Computed values

r2SCAN predicts that tetragonal VTaH₄ [#123] has a largest atomic moment of 0.96 μB, a magnetisation of 0.31 T, a size of the spin polarisation at Fermi level of 21 % and a lead of parallel spins over the best other order of 6 meV per magnetic atom.